Computed values

PBE+U predicts that Mn4OF6 (Ccce) has a net spin moment of 0.00 μB/atom.